The (11-20) facet of Ni2SnSb [No. 187] (film 3.9 angstroms in thickness) was studied in DFT (r2SCAN), where its mean nearest-neighbour (NN) spacing equals 2.499 Å, its slab thickness d between the centres of the outermost atoms equals 2.825 Å and its smallest interatomic separation equals 2.484 Å. Within DFT (r2SCAN), the (10-10) facet of Y3Rh2PdIn3 [No. 189] (film 12.9 angstroms in thickness) is found to have a mean nearest-neighbour (NN) spacing of 2.803 Å, a slab thickness d between the centres of the outermost atoms of 11.43 Å and a smallest interatomic separation of 2.736 Å. The (101) facet of Cu2O [No. 96] (film 7.0 angstroms in thickness) was studied in DFT (r2SCAN), where its mean nearest-neighbour (NN) spacing equals 1.859 Å, its slab thickness d between the centres of the outermost atoms equals 5.872 Å and its smallest interatomic separation equals 1.804 Å. Within r2SCAN+D3(BJ), a sheet of HfPtSe3Te [C2/m] (1 layer) is found to have a mean nearest-neighbour (NN) spacing of 2.571 Å, a thickness between the outermost atoms of 3.397 Å, a lattice parameter a of 3.759 Å and a lattice constant b of 6.253 Å. Within DFT (r2SCAN), the (110) surface of PdNi2Al3 [P4/mmm] (8.2 Å film) is found to have a mean nearest-neighbour (NN) spacing of 2.452 Å, a slab thickness d between the centres of the outermost atoms of 6.319 Å and a smallest interatomic separation of 2.359 Å. Within DFT (r2SCAN), the (11-20) facet of ordered HfSb0.5As0.25P0.25 [No. 164] (film 7.6 angstroms in thickness) is found to have a mean nearest-neighbour (NN) spacing of 2.632 Å, a slab thickness d between the centres of the outermost atoms of 6.351 Å and a smallest interatomic separation of 2.473 Å. The (100) facet of D023 ZrAl3 [No. 139] (film 10.0 angstroms in thickness) was studied in DFT (r2SCAN), where its mean nearest-neighbour (NN) spacing equals 2.821 Å, its slab thickness d between the centres of the outermost atoms equals 8.352 Å and its smallest interatomic separation equals 2.782 Å. Within DFT-PBEsol, the (001) surface of MnAu2Sn6 [Immm] (7.1 Å film) is found to have a mean nearest-neighbour (NN) spacing of 2.773 Å, a slab thickness d between the centres of the outermost atoms of 4.662 Å and a smallest interatomic separation of 2.717 Å.